HfIn2, (001) film, about 13 Å thick, with Ga for the outermost In by r2SCAN => D(E) averaged from about 0.2 eV below to about 0.2 eV above EF 0.382 states/eV per atom
(10-10) MgCd2Se3 surface [P-3m1], 10.3 Å thin film by LDA => ionization potential (IP) 5.17 eV
(001) FeAl5 surface [Pmma], 20.8 Å thin film by OFR2 => work function 4.29 eV
(101) Rh4Pt5Zn surface [P4/mmm], 10.8 Å thin film by BEEF-vdW => D(E) averaged from about 0.2 eV below to about 0.2 eV above EF 1.548 states/eV per atom
Y3NbO7 [C2221] by MACE-MPA-0+D3(BJ) (machine-learned potential) => θD^el 527.1 K
Hf2TiV2Se10 [P-3m1], neutral antisite vanadium on the Hf sublattice, 45 atoms/cell by HSE06+D3(BJ) => total magnetic moment per cell 7.589 μB, largest single-site spin moment (m_max) 1.809 μB
SnPb3O8 [Pm] by r2SCAN => mean bond length at the Pb site for 7-fold coordination 2.248 Å, mean bond length at the Sn site for 7-fold coordination 2.171 Å
Pt4SSe7 [P3m1], Sb substituting for Pt (site 4 of 4), 1 in 12 by r2SCAN+D3(BJ) => D(E) averaged from about 0.4 eV below to about 0.4 eV above EF 0.185 states/eV per atom
PtSnTe [Pca21] by r2SCAN+SOC (remark: doubtful: the average over energy may be far from the value at the Fermi level itself, and can even change the other way) => D(E) averaged from about 0.4 eV below to about 0.4 eV above EF 0.115 states/eV per atom
L21 TiCu2Al, Ga substitutional on Al, 1 out of 8 by PBEsol => D(E) averaged from about 0.4 eV below to about 0.4 eV above EF 0.466 states/eV per atom
Cd2OS [Pnma], Hg substitutional on Cd (4-fold site), 1 out of 16 by PBEsol => substitution energy 1.21 eV
Ta2RuCoSi2 [R-3m] by r2SCAN => D(E) averaged from about 0.2 eV below to about 0.2 eV above EF 0.804 states/eV per atom
(001) NaInSi2O6 pyroxene surface, 10.3 Å thin film by r2SCAN => CBM depth below vacuum 4.18 eV
(001) IrNiSi surface [P4/nmm], 11.9 Å thin film by TM (remark: doubtful: the cell isn't fully relaxed) => specific surface energy 2.68 J/m²
K2SiF2Br2Cl2 [Fmmm] by PBEsol => enthalpy of formation -2.01 eV/atom
Cu3Sn [P63/mmc], Ta substitutional on Sn, 1 out of 6 by r2SCAN => a 5.464 Å, cell length c 4.309 Å, avg. dopant–NN distance (12 neighbors) 2.682 Å, relative change in volume per atom -0.914 %
Ca4Mg [I4/m] by PET-OMat-S (machine-learned potential) (remark: without LO-TO splitting) => highest Γ-point phonon frequency 174 cm-1
aluminum oxide chloride (AlOCl) [Pca21], nanosheet, 2-layer by HSE06+D3 => ionization potential (IP) 9.09 eV
beta-niobium subcarbide, Ce substitutional on Nb, 1 out of 18 by r2SCAN => D(E) averaged from about 0.4 eV below to about 0.4 eV above EF 0.573 states/eV per atom
niobium dioxide (NbO2) [P21/c], (001)-oriented surface, 10.1 Å thin film by vdW-DF3-opt1 (remark: doubtful: it includes the strain energy of another functional's geometry) => specific surface energy 1.19 J/m²
(110) Ca2HgSn surface [Fm-3m], 10.7 Å thin film by r2SCAN => ionization potential (IP) 3.22 eV
Sr2BeP2 [Cmc21], neutral Be self-interstitial, vs. pure elements, 30 atoms/cell by HSE06 (remark: doubtful: it includes the strain energy of another functional's geometry) => ΔEf 1.49 eV
BaAgAsTe3 [P21/m] by rev-vdW-DF2 => calculated highest occupied to lowest unoccupied eigenvalue gap 0.057 eV
Mg4Y3Cu2 [C2/m] by PET-OMAD-S (machine-learned potential) => B0 45 GPa
V5MnRu4 [P4/mmm] by r2SCAN => enthalpy of formation -0.27 eV/atom
CuZrF6 [C2/m], (001) surface, 4.1 Å film by PBEsol => largest single-site spin moment (m_max) 0.738 μB
(001) Mn2Co surface [I41/amd], 10.4 Å thin film by PBEsol+DMFT (remark: not the ground state) => maximum dynamically screened moment of a d shell in the paramagnetic state 3.237 μB, largest instantaneous d-electron local moment 3.480 μB
Pb8S4Se3Te [P-1], neutral antisite Te on the Pb sublattice (site 1 of 4), 32 atoms/cell by GW (G₀W₀@r2SCAN) => calculated maximum bandgap in the neighbourhood of the Fermi energy 0.346 eV, calculated highest occupied to lowest unoccupied eigenvalue gap 0.346 eV
(100) Nb3WMo2 surface [Cmmm], 4.5 Å thin film by HSEsol (remark: doubtful: it includes the strain energy of another functional's geometry) => specific surface energy 3.06 J/m²
BaAg2CuF8 [I-4], neutral Cu self-interstitial, vs. pure elements, 24 atoms/cell by PET-OMat-S (machine-learned potential) (remark: doubtful: the cell, or its vacuum, may be too small for this result) => ΔEf -1.56 eV
HfTi4C5 [R-3m], W substituting for Hf, 1 in 4 by r2SCAN => D(E) averaged from about 0.4 eV below to about 0.4 eV above EF 0.168 states/eV per atom
LaAg3Al [I4mm] by r2SCAN+SOC => D(E) averaged from about 0.2 eV below to about 0.2 eV above EF 0.738 states/eV per atom